Calculated properties

anatase titanium dioxide, Cu_Ti, charge 0, spin 3/2, about C2v symmetry, nucleus: Ti with 6 O at 1.81 to 2.10 Å, 3.15 Å from the atom with the most spin, mean of 2 alike; PBEsol on HSE06 geometries (remark: hardly checked against measurements for such a metal; a lower, rearranged state exists); ⁴⁷Ti isotropic hyperfine coupling constant: 1.32 MHz; A_dip(⁴⁷Ti) (A∥ = A_iso + 2A_dip): -0.12 MHz